| formula | symmetry | theory | E_form [eV atom⁻¹] | measured |
|---|---|---|---|---|
| V2O5 | Cc, no. 9 | DFT (PBEsol) | -2.32 | V2O5 (Pmmn): formation enthalpy -1562 kJ/mol (298 K) |